First-principles data

Formula & Space group & Functional & Logarithmic derivative of the magnetic moment with respect to volume & Bulk modulus [GPa] \\
\hline
cubic cobalt monogermanide & - & r2SCAN meta-GGA & 12.0 & 153 \\
Al$_{2}$NbTi$_{5}$ & I4/mmm & r2SCAN meta-GGA & 1.48 & 120 \\
Ir$_{2}$GaO$_{6}$ & P321 & r2SCAN meta-GGA & 1.37 & 248 \\
NiCoSc$_{2}$ & P4/mmm & r2SCAN meta-GGA & 1.90 & 109 \\
PtPdTi$_{6}$ & Pm-3 & r2SCAN meta-GGA & 1.68 & 154 \\
Co3Al2B2 & Cmmm & r2SCAN meta-GGA & 1.41 & 205 \\
ZrTiAg & P4/nmm & r2SCAN meta-GGA & 7.46 & 108 \\
CaCu5-type Ni$_{5}$Th & - & r2SCAN meta-GGA & 1.62 & 173 \\
Ni4CoO8 & C2/m & r2SCAN+U & 0.79 & 121 \\
Ag$_{4}$Ti$_{3}$ & I4/mmm & r2SCAN meta-GGA & 2.12 & 124 \\
Sc4MnAl3 & Pmmm & r2SCAN meta-GGA & 0.52 & 76.6 \\
NiCrP & P-62m & r2SCAN meta-GGA & 0.95 & 160 \\
Cr2Ir3B5 & Imm2 & r2SCAN meta-GGA & 4.57 & 261 \\
Co$_{8}$MnLa$_{3}$ & R3m & r2SCAN meta-GGA & 0.85 & 89.0 \\
Eu2PdSi3 & P6/mmm & r2SCAN meta-GGA & 0.07 & 71.9 \\
Ta$_{2}$CrSe$_{6}$ & C2/m & r2SCAN+rVV10 & 0.31 & 31.3 \\
MnPdPtGa & I-4m2 & r2SCAN meta-GGA & 0.36 & 169 \\
Ni$_{5}$Ge & Cmmm & r2SCAN meta-GGA & 1.75 & 211 \\
Gd3CCl3 & I4132 & r2SCAN meta-GGA & 0.09 & 52.6 \\
ScTiRh & P4/nmm & r2SCAN meta-GGA & 0.06 & 122 \\
MnGaAl & P42/mmc & r2SCAN meta-GGA & 1.46 & 89.9 \\
Cr3Zn2N & P4132 & r2SCAN meta-GGA & 1.07 & 129 \\
HfZrFeSi2 & C2/m & r2SCAN meta-GGA & 3.62 & 148 \\
Cr$_{2}$MnBiO$_{8}$ & Cmmm & r2SCAN+U & 0.59 & 209 \\